Calculated properties

hydroxylated w-ZnO(0001) with a bridging OH coverage of 5.6 nm⁻², surface Zn atom (bonded to 3 O, and to Cl of the adsorbate; 1.5 Å below the adsorbate-free surface's top heavy atom) beside intact adsorbed SiH2Cl2, coverage 0.92 × 10¹⁴ cm⁻² by r2SCAN ΔSCF on r2SCAN+rVV10 geometries (remark: its lab check passed, but had no case like this; the slab has an unscreened polarization field; at best metastable, as a reacted form is lower; a bond of the surface opens) → final-state (screening) part of the Zn 2p3/2 shift (relative to the substrate's own line) 0.02 eV